{"formula": "AlZr3N", "sg": "Cmcm", "xc": "r2SCAN+D3(BJ)-ATM", "near-Fermi-level density of states (DOS, window half-width ≈ 0.4 eV) [states/eV per atom]": 0.550}
{"formula": "ZnRu2La5", "sg": "Fmmm", "case": "barium-for-lanthanum substitution (3-fold site), 1 in 20", "xc": "DFT (r2SCAN)", "near-Fermi-level density of states (DOS, window half-width ≈ 0.4 eV) [states/eV per atom]": 0.859}
{"formula": "YLa5Sb6", "sg": "C2/m", "case": "neutral missing antimony atom (site 1 of 2), 36-atom cell", "xc": "hybrid DFT (HSE06)", "near-Fermi-level density of states (DOS, window half-width ≈ 0.4 eV) [states/eV per atom]": 0.225}
{"formula": "Au6Pd", "sg": "P4/mmm", "xc": "hybrid DFT (HSE06)", "near-Fermi-level density of states (DOS, window half-width ≈ 0.4 eV) [states/eV per atom]": 0.227}